Q: What does r²SCAN give for Ba3WO6 in P21/c?
A: The static dielectric constant is 27.3.

Q: What does r²SCAN give for CdZn4Se5 in #160?
A: The static dielectric constant is 9.8.